When Ag2Au5Al2 (C2/m) is calculated with r2SCAN, the electrons per atom (filled shells, Ag 4d) is 9.8, the band centre from the Fermi level (filled shells, Ag 4d) is -4.89 eV, the electrons per atom (filled shells, Au 5d) is 9.7, the band centre from the Fermi level (filled shells, Au 5d) is -4.90 eV, the electrons per atom (filled shells, Al 3p) is 2.5 and the band centre from the Fermi level (filled shells, Al 3p) is -4.25 eV.